First-principles data

Compound  Case  Functional  Remark  log10 of the uptake rate ratio of Cu(111) to SiO₂ at 150 °C  log10 of the uptake rate ratio of Cu(111) to SiO₂ at 250 °C  log10 of the uptake rate ratio of Cu(111) to SiO₂ at 350 °C
clean Cu(111) compared with amorphous SiO₂ with an OH density of 4.1 nm⁻²  initial uptake of (cyclopentadienyl)tris(dimethylamido)hafnium after the inhibitor 2,2,6,6-tetramethyl-3,5-heptanedione (enol) (100 Pa; a layer with a one-molecule gap in each cell wherever it stays), precursor partial pressure 10 Pa  transition-state theory on optB88-vdW//r2SCAN+rVV10 (no better than guessing on published processes)  r2SCAN+rVV10 missed its lab check on sticking probabilities; first steps on ideal surfaces, not a film's selectivity; one patch of a glass that a learned potential made; the slab has a lower form; this approach missed its lab check on selectivity; uptake on Cu(111) may be too high; uptake on SiO2 is rough  0.0  0.0  -1.3